BaCuO2 in P6/mmm by r2SCAN+U → crystal density 5.35 g/cc, decomposition energy (negative if stable) 286 meV per atom
MnGaO2(BO3) in P21/c by r2SCAN+U → crystal density 5.09 g/cc
NbCrP3 in Cmc21, No. 36 by r2SCAN+rVV10 → crystal density 5.37 g/cc, decomposition energy (negative if stable) 103 meV per atom, cohesive energy 4.85 eV atom⁻¹, electronic DOS g(EF) 0.29 per eV per atom
Rb2LiSc3S6 in P-3m1 by r2SCAN+rVV10 → crystal density 3.20 g/cc, decomposition energy (negative if stable) 6 meV per atom, cohesive energy 4.88 eV atom⁻¹
fluorite-type PtSn2 in Fm-3m, No. 225 by r²SCAN → crystal density 10.56 g/cc, cohesive energy 4.51 eV atom⁻¹, electronic DOS g(EF) 0.303 per eV per atom
La8CoPd7As8 in P-6m2, No. 187, no spin by r²SCAN → crystal density 7.84 g/cc, cohesive energy 4.99 eV atom⁻¹, electronic DOS g(EF) 0.154 per eV per atom
Tl4SnS3 in P21/c, No. 14 by r2SCAN+rVV10 → crystal density 7.74 g/cc, cohesive energy 3.20 eV atom⁻¹ [lab value: Tl4SnS3 (P4/ncc): density 7.85 g/cm³ (directly measured density)]
Ti2O3(SO4) in C2/m, No. 12 by r2SCAN+rVV10 → crystal density 3.60 g/cc, decomposition energy (negative if stable) 41 meV per atom, cohesive energy 5.85 eV atom⁻¹
CoAgAs in Pm, No. 6 by r2SCAN+rVV10 → crystal density 9.17 g/cc, decomposition energy (negative if stable) 60 meV per atom, cohesive energy 3.83 eV atom⁻¹, electronic DOS g(EF) 0.34 per eV per atom
Li3O in P63/mcm by r²SCAN → crystal density 0.86 g/cc, decomposition energy (negative if stable) 216 meV per atom, cohesive energy 3.16 eV atom⁻¹, electronic DOS g(EF) 0.24 per eV per atom
RuSi3 in Cmce, No. 64 by r²SCAN → crystal density 5.10 g/cc, decomposition energy (negative if stable) 244 meV per atom, cohesive energy 5.26 eV atom⁻¹, electronic DOS g(EF) 0.35 per eV per atom
Ba2BiCoO5 in Pma2, No. 28 by r2SCAN+U → crystal density 6.91 g/cc, decomposition energy (negative if stable) 47 meV per atom
NaFe4Sb12 in P4/mmm by r²SCAN → crystal density 6.13 g/cc, decomposition energy (negative if stable) 198 meV per atom, cohesive energy 2.81 eV atom⁻¹, electronic DOS g(EF) 0.46 per eV per atom
ScC3Bi4 in P3m1, No. 156 by r2SCAN+rVV10 → crystal density 8.12 g/cc, decomposition energy (negative if stable) 108 meV per atom, electronic DOS g(EF) 0.37 per eV per atom
Zn2TiTe4 in Pnnm, no spin by r2SCAN+rVV10 → crystal density 5.90 g/cc, cohesive energy 3.22 eV atom⁻¹, electronic DOS g(EF) 0.181 per eV per atom
CaMo4Au2 in Cmmm by r²SCAN → crystal density 10.75 g/cc, decomposition energy (negative if stable) 66 meV per atom, cohesive energy 4.75 eV atom⁻¹, electronic DOS g(EF) 0.49 per eV per atom
YMg3N3 in R-3m by r²SCAN → crystal density 3.65 g/cc, decomposition energy (negative if stable) 279 meV per atom, cohesive energy 4.31 eV atom⁻¹
Sc2AlN3 in Pmn21, no spin by r²SCAN → crystal density 3.98 g/cc, cohesive energy 6.29 eV atom⁻¹
GaZr3N5 in Cmcm by r²SCAN → crystal density 6.55 g/cc, decomposition energy (negative if stable) 153 meV per atom, cohesive energy 6.27 eV atom⁻¹
Sb(BF4)F4 in Cmcm, No. 63 by r2SCAN+rVV10 → crystal density 3.68 g/cc, decomposition energy (negative if stable) 39 meV per atom, cohesive energy 4.21 eV atom⁻¹
Co3Cu5 in R-3m, No. 166 by r²SCAN → crystal density 9.17 g/cc, decomposition energy (negative if stable) 21 meV per atom, cohesive energy 4.19 eV atom⁻¹, electronic DOS g(EF) 0.46 per eV per atom
LaAu2InO4 in P-1, No. 2 by r²SCAN → crystal density 9.54 g/cc, decomposition energy (negative if stable) 92 meV per atom, cohesive energy 4.82 eV atom⁻¹, electronic DOS g(EF) 0.07 per eV per atom
Ag4MnO3S in P1, No. 1 by r2SCAN+rVV10 → crystal density 7.03 g/cc, decomposition energy (negative if stable) 67 meV per atom, cohesive energy 3.98 eV atom⁻¹, electronic DOS g(EF) 0.12 per eV per atom
BaCoTe3 in P63/mmc, No. 194 by r²SCAN → crystal density 6.35 g/cc, decomposition energy (negative if stable) 239 meV per atom, cohesive energy 3.42 eV atom⁻¹, electronic DOS g(EF) 0.43 per eV per atom